First-principles data

hydrogen interstitial defect in a-In-Zn-O, In/Zn = 2/1, -1 charge state, H–In bond lengths 1.81 Å and 1.82 Å, shortest H···O distance 2.50 Å; r²SCAN (remark: a learned potential made the glass; this method's wavenumbers just missed their lab check); highest-frequency H vibrational mode (harmonic) 1842 1/cm; Bader charge of the hydrogen atom -0.43 e
monoclinic HfO$_2$($\bar{1}$11) hydroxylated to 2.3 bridged and 2.3 terminal OH groups/nm², adsorbed product of the step O-Hf(C5H5)(NMe2)2* + O3 → O-Hf(C5H5)(NMe2)(NMeCH2-OOOH)* (earlier: HfCp(NMe2)3 binds at O-H and loses NMe2 as HNMe2), coverage 0.76 × 10¹⁴ cm⁻²; r²SCAN on r²SCAN+rVV10 geometries (remark: the product may have lower forms); change in vacuum level on adsorption (after minus before) -0.49 eV
bare Cu(100), ordered monolayer of the carboxylic acid C19H38O2 (R-COOH → RCOO* + ½ H2, R = octadecyl), 4.51 molecules per nm², 2 per cell; r²SCAN+rVV10 on rev-vdW-DF2 geometries (remark: this kind of calculation missed its lab check; such changes were mostly too negative); work function change upon coating -0.81 eV
gas-phase dissociative ionization e⁻ + Si(allyl)F3 → Si(allyl)F2⁺ + F + 2 e⁻; PBE0-D3(BJ)//ωB97X-D3(BJ) (remark: not checked against measurements); 0 K thermochemical limit for the reaction 13.96 eV